{"formula": "Rh(111) (clean)", "case": "band of the bend of NH bonded to N and two Rh (the lower in wavenumber of 2 such; one mode per cell) at the reacting site after the step N2H4 → NHNH2* + H* (N2H4 dissociates at a bond to H), 1.0 nm² surface cell", "xc": "r²SCAN+rVV10", "remark": "not checked against measurements; the product may have lower forms", "IIR per cell (E ⊥ surface) [km/mol]": 0.0}
{"formula": "(0001) surface of β-Si3N4 bearing 6.0 NH2 and 6.0 NH per square nanometer", "case": "band of the symmetric N-H stretch of NH2 bonded to Si (one mode per cell) at the reacting site after the step N-HfCl(NH2)2* + NH3 → N-Hf(NH2)3* + HCl (earlier: HfCl4 binds at N-H and loses Cl as HCl, then NH3 replaces the grafted group's Cl with NH2, releasing HCl (twice)), 1.5 nm² surface cell", "xc": "r²SCAN+rVV10", "remark": "not checked against measurements; the product may have lower forms", "IIR per cell (E ⊥ surface) [km/mol]": 3.2}
{"formula": "α-cristobalite SiO2(101) with 4.9 single silanols per nm²", "case": "band of the antisymmetric deformation of CH3 bonded to N (4 modes per cell) at the reacting site before the step O-Hf(C5H5)(NMe2)(OH)* + H2O → O-Hf(C5H5)(OH)2* + HNMe2 (earlier: HfCp(NMe2)3 binds at O-H and loses NMe2 as HNMe2, then H2O replaces the grafted group's NMe2 with OH, releasing HNMe2), 1.6 nm² cell", "xc": "r²SCAN+rVV10", "remark": "not checked against measurements", "IIR per cell (E ⊥ surface) [km/mol]": 6.7}
{"formula": "Si(001)-(2×1) surface terminated with hydrogen except at the reaction site", "case": "band of the scissor of SiH2 bonded to C and Cl (one mode per cell) at the reacting site after the step SiH2Cl2(g) → SiH2Cl* + Cl* (at the two atoms of one dimer (bare Si and bare C)), 2.4 nm² surface cell", "xc": "PBEsol", "remark": "not checked against measurements; the product may have lower forms", "IIR per cell (E ⊥ surface) [km/mol]": 2.2}
{"formula": "Ag(111) (clean)", "case": "band of the antisymmetric N-C stretch of CH3 bonded to N (mixed with the rock of CH3 bonded to N; one mode per cell) at the reacting site after the step SiMe3(NMe2) → SiMe3* + NMe2*, 1.2 nm² surface cell", "xc": "r²SCAN+rVV10", "remark": "not checked against measurements; the product may have lower forms", "IIR per cell (E ⊥ surface) [km/mol]": 0.0}
{"formula": "hydroxylated monoclinic HfO2(-111) slab carrying 2.3 bridging and 2.3 terminal OH groups per square nanometer", "case": "band of the bend of CH bonded to two C and Ru (the 5th highest in wavenumber of 6 such; 2 modes per cell) at the reacting site after the step O-H* + RuCp2 → O-Ru(C5H5)* + CpH, 1.3 nm² surface cell", "xc": "r²SCAN+rVV10", "remark": "not checked against measurements; the product may have lower forms", "IIR per cell (E ⊥ surface) [km/mol]": 2.3}
{"formula": "Ru(0001) (clean)", "case": "band of the wag of CH2 bonded to N and Ru (mixed with the rock of CH3 bonded to N; one mode per cell) at the reacting site after the step NMe2* → MeN=CH2* + H* (earlier: NMe2 is adsorbed alone), 1.0 nm² surface cell", "xc": "PBEsol", "remark": "not checked against measurements; the product may have lower forms", "IIR per cell (E ⊥ surface) [km/mol]": 0.2}
{"formula": "OH-terminated amorphous InGaZnO4 (6.9 OH nm⁻²)", "case": "band of the Zn-O stretch of O bonded to Ga and Zn (mixed with the Ga-O stretch of O bonded to Ga and Zn; one mode per cell) at the reacting site after the step O-H* + O-ZnEt* → (O)2Zn* + C2H6 (earlier: ZnEt2 binds at O-H and loses Et as C2H6), 1.2 nm² surface cell", "xc": "rev-vdW-DF2", "remark": "not checked against measurements; one small patch, and a learned potential made the glass; the product may have lower forms", "IIR per cell (E ⊥ surface) [km/mol]": 3.6}